Simulation summary

r2SCAN gives a Ga atom (bonded to 4 O; 3.11 Å from the defect) at interstitial H (charge -1; as H on metal; nearest metals Zn at 1.7 Å, In at 2.0 Å, In at 2.6 Å, Zn at 3.0 Å and Ga at 3.1 Å) in amorphous oxide with a metal composition of In:Ga:Zn = 1:2:1 (remark: such values missed their lab check; a learned potential made the glass; usually not the lowest form at this charge) a ⁷¹Ga quadrupole coupling constant (C_Q) of 11.9 MHz and a η (EFG) of 0.75.

PBE0-D3(BJ) predicts that the gas-phase reaction MoF3Cl2 → MoF3Cl + Cl has a Mo-Cl bond distance to the departing ligand in the reactant complex of 2.281 Å, a summed Wiberg-Mayer bond order to the departing ligand of 0.91, a relaxed force constant (1/compliance constant) of the scissile bond of 243 N/m, a Bader charge of the leaving ligand in the reactant of -0.49 e and an electronic dissociation energy to unrelaxed fragments of 320 kJ mol⁻¹.

HSE06 ΔSCF on r²SCAN geometries predicts that an O atom (neighbours Ga at 1.86 Å (which has 4 O), Ga at 1.88 Å (4 O), Zn at 1.95 Å (4 O); 2.41 Å from the defect) at an O vacancy holding one H (charge +1; as H on metal; the missing O was bonded to 2 In, 1 Ga and 1 Zn; nearest metals In at 2.1 Å, In at 2.2 Å, Ga at 2.2 Å, Zn at 2.6 Å and Zn at 3.6 Å) in amorphous In-Ga-Zn oxide (In:Ga:Zn = 1:3:2) (remark: not checked against measurements; a learned potential made the glass; without the cell's charged background, about 0.2 eV higher per unit of positive charge) has a core-electron binding energy shift ΔCEBE of O 1s from the O mean in the defect-free film of 0.42 eV.

r²SCAN+rVV10 predicts that rutile-type TiO2 incorporating 1 Mg on the Ti sublattice and 1 Mg in the interstices per 16 formula units (lowest-energy arrangement identified, zero stress, space group Cm (No. 8), axes of the ideal rutile cell with a ≤ b) (remark: not checked against measurements; the rutile cell can't hold a distortion that may lower it) has a length of lattice vector a of 4.615 Å, a length of lattice vector b of 4.711 Å, a c of 2.944 Å, a Vf.u. of 31.99 Å^3 and a maximum absolute deviation of the lattice angles α, β, γ from 90° of 1.1 deg.

a collision-limit estimate on CCSD(T)//PBE0-D3(BJ) gives the gas-phase reaction PCl2(OtBu) → PCl2 + OtBu (remark: not checked against measurements) an upper limit of log10 k∞ (k∞ in s⁻¹) at 200 °C of -20.2, an upper limit of log10 k∞ (k∞ in s⁻¹) at 300 °C of -13.3 and an upper limit of log10 k∞ (k∞ in s⁻¹) at 400 °C of -8.4.

harmonic transition-state theory on RPBE//rev-vdW-DF2 predicts that the fragmentation of surface-bound Ti(CH3)Cl into surface-bound TiCl and CH3 on the Si-terminated (021) plane of C49-type TiSi2 (a shortest, b longest) (remark: the barrier may be too low, as DFT didn't follow the whole path) has a log10 kf(200 °C) in s⁻¹ of 11.9, a log10 kf(300 °C) in s⁻¹ of 12.0, a log10 kf(400 °C) in s⁻¹ of 12.1 and a log₁₀(k_−1/s⁻¹), reverse step, per site with θ = 1 for each reacting adsorbate, T = 300 °C of 5.4.

r2SCAN predicts that Pd_Ni in NiAl in Pm-3m, cubic has an Ω_rel (supercell size: 216 sites) of 5.6 Å^3, a distance from the point-defect atom to the closest aluminum atom of 2.54 Å and a QTAIM charge of the Pd defect atom of -2.33 e.

RPBE at r²SCAN's lattice gives the C_O-Mg_Al complex in corundum (Al2O3) (charge +1, C1 symmetry, local vibrational mode: the only one) (remark: its lab check passed, but had no case like this; may lie within the host's longitudinal optical band) a harmonic frequency ω of 898 cm⁻¹.